Al4GaInN6 [#8], +1.6% biaxial strain in the (100) plane; DFT (LDA) (remark: doubtful); hole mass (harmonic mean over directions) 0.903 m_e
ScGaMgO4 [R3m]; DFT-PBE (remark: doubtful); hole mass (harmonic mean over directions) 1.481 m_e